Calculated properties

Crystal  Space group  Method  Hole effective mass mh* at 5° from [001] [m_e]  Hole effective mass along the b axis [m_e]  mh* (5° from a*) [m_e]
HfTeSe4  C2/m  r2SCAN+rVV10  0.12  0.34  0.63